DFT results

Crystal; Case; Theory; Remark; Electric quadrupole coupling constant C_Q of the O-17 nucleus [MHz]
amorphous InGaZnO4; "O atom (bonded to 1 In, 1 Ga and 2 Zn; 2.56 Å from the defect) at an O vacancy holding one H (charge -1; as H on metal; the missing O was bonded to 3 In and 1 Ga; nearest metals Ga at 2.0 Å, Ga at 2.2 Å, In at 2.3 Å, In at 2.3 Å and In at 2.9 Å)"; LAK on r2SCAN geometries; "such values missed their lab check; a learned potential made the glass; metals trap two of the electrons, and in HSE06 such forms are almost never as stable as charge +1; includes a lasting rearrangement of the glass"; 2.81